First-principles data

LAK ΔSCF on r2SCAN geometries predicts that a Ga atom (neighbours O at 1.87, 1.89, 2.01 and 2.04 Å; H at 1.65 Å; nearest metal Ga at 2.79 Å; 1.65 Å from the defect) at an O vacancy holding one H (charge +1; as H on metal; the missing O was bonded to 3 Ga; nearest metals Ga at 1.8 Å, Ga at 2.0 Å, Ga at 2.9 Å, Ga at 3.0 Å and Ga at 3.4 Å) in glassy Ga2O3 (remark: not checked against measurements; a learned potential made the glass; without the cell's charged background, about 0.2 eV higher per unit of positive charge) has a core-level Ga 2p binding-energy shift (relative to its element's mean in the defect-free film) of 0.08 eV. ωB97X-D3(BJ) predicts that gaseous Nb(OMe)3⁺ (doublet, cation of: trimethoxoniobium) has a Hirshfeld charge on the Nb atom of 1.05 e, a Hirshfeld charge on each methoxo ligand of -0.02 e, a Hirshfeld spin population on the Nb atom of 0.98 and a Hirshfeld spin population on each methoxo ligand of 0.01. rev-vdW-DF2 predicts that the W_Ti defect 2.2 Å below the Ti(0001) surface (remark: this method missed its lab check on pure metals; magnetic, but relaxed without spin; reference state: magnetic, but relaxed without spin) has a segregation energy (from the like site 4.5 Å deep, negative if this site is favored) of -0.07 eV. r2SCAN+rVV10 predicts that SiMe3Cl adsorbed on bare C54-TiSi2(001) (adsorbed without dissociation, 0.64/nm²) (remark: the thin slab distorts; the surface is metastable, as it has a lower form; at best metastable, as a reacted form is lower in r2SCAN+rVV10) has a net Bader charge on the adsorbate of -0.06 e and a work function change on adsorption of -0.72 eV. r²SCAN gives magnesium substituting for titanium (MgTi) in titanium trialuminide (No. 139) (remark: not checked against measurements) a solution energy (against bulk Mg and bulk Ti) of 2.17 eV. r²SCAN gives an H atom (neighbours In at 1.89 Å (which has 4 O), In at 1.96 Å (5 O); nearest O at 2.55 and 2.56 Å) at interstitial H (charge -1; as H on metal; nearest metals In at 1.9 Å, In at 2.0 Å, Ga at 2.6 Å, In at 2.9 Å and Ga at 3.4 Å) in amorphous In-Ga oxide (In:Ga = 1:1) (remark: such values missed their lab check, which had only other elements; a learned potential made the glass; usually not the lowest form at this charge; includes a lasting rearrangement of the glass) a quadrupole coupling C_Q of ²H of 0.059 MHz and a field-gradient asymmetry η of 0.04. r2SCAN with semicore states predicts that an O atom (bonded to 2 In and 1 Zn at 1.87 to 2.14 Å) in amorphous In-Ga-Zn oxide (In:Ga:Zn = 4:2:3) (defect-free, quenched sample 3) (remark: such values missed their lab check; a learned potential made the glass) has a quadrupole coupling C_Q of ¹⁷O of 5.54 MHz. DD-r2SCAN gives a vacancy of La next to interstitial H in rhombohedral LaAlO3 (R-3c) (in its lowest form at each charge) (remark: rough, as the host's stress is far from linear; not checked against measurements) a lowest principal value of the elastic dipole (positive if it expands the crystal) (charge -2, Fermi level at the valence band top) of -5.5 eV, a middle principal value of the elastic dipole (positive if it expands the crystal) (charge -2, Fermi level at the valence band top) of 2.6 eV and a highest principal value of the elastic dipole (positive if it expands the crystal) (charge -2, Fermi level at the valence band top) of 6.4 eV. HSE06 gives iron substituting for copper (FeCu) in cuprite (dicopper oxide) (Δμi = 0 for all elements, relative to the elemental phases) (remark: a hybrid suits this metal reservoir poorly; not checked against measurements) a formation energy with Fermi level in mid gap of -0.17 eV, a most stable charge with Fermi level in mid gap of 0.00 e, a formation energy with Fermi level at valence band top (charge +1) of -1.16 eV and a formation energy with Fermi level at valence band top (charge 0) of -0.17 eV. HSE06 on r2SCAN geometries predicts that an extra K atom in amorphous Al2SiO5 (Fermi level at mid-gap) (remark: not checked against measurements; a learned potential made the glass) has a most stable charge state of 1 e. ωB97M-V//ωB97X-D3(BJ) predicts that gaseous Ge(SiH3) (name: (silyl)germanium) has a ground-state spin multiplicity of 2. r²SCAN gives an O atom (bonded to 3 In and 1 Ga at 1.95 to 2.31 Å) in glassy InGaZnO4 (defect-free, melt-quenched sample 1) (remark: such values missed their lab check; a learned potential made the glass) a quadrupole coupling C_Q of ¹⁷O of 2.28 MHz and a field-gradient asymmetry η of 0.20. harmonic transition-state theory on optB88-vdW//rev-vdW-DF2 gives the reaction Mo(NH2)Br4* → Mo(NH2)Br3* + Br* on Mo/N-terminated β-Mo2N(001) (remark: the same calculation in rev-vdW-DF2 missed its lab check on barriers) a log10 of the forward rate constant in s⁻¹ (200 °C) of 11.7, a log10 of the forward rate constant in s⁻¹ (300 °C) of 11.9, a log10 of the forward rate constant in s⁻¹ (400 °C) of 12.0 and a log10 of the backward rate constant in s⁻¹ (300 °C, per site at unit coverages) of 3.3. DD-r2SCAN + one-dimensional multiphonon theory with HSE06 coupling gives scandium substituting for hafnium paired with hydrogen in an interstitial position (Sc_Hf–H_i) in baddeleyite-type hafnium dioxide (spin magnetic moments of 1 and 0 μB in charge states -1 and -2, respectively) (remark: one charge is never the lowest (negative U); the pair isn't bound at some charges; one vibration describes it poorly; the carrier changes its orbital on the way; the host also self-traps holes; other routes probably dominate; such values missed their lab check badly, and real capture can be far faster) a direct multiphonon capture cross-section at 300 K (hole capture at charge -2) of 1.8e-21 cm². r²SCAN predicts that B_i migration in monoclinic zirconium oxide (path: the lowest for long-range travel along one line, charge +3) (remark: a rival form or path lies close; not checked against measurements) has a migration barrier at a hydrostatic volume change of -1.5% of 0.453 eV, a migration barrier at a hydrostatic volume change of +1.5% of 0.712 eV, a migration barrier at -2% biaxial strain in the (001) plane of 0.833 eV, a migration barrier at +2% biaxial strain in the (001) plane of 0.372 eV, a migration barrier at -1% strain under uniaxial stress along [100] of 0.524 eV and a migration barrier at +1% strain under uniaxial stress along [100] of 0.635 eV. ωB97M-V without VV10//ωB97X-D3(BJ) gives gaseous OsOF4 (name: tetrafluorooxoosmium) (remark: not checked against measurements) a mean static electronic polarizability of 6.58 Å³.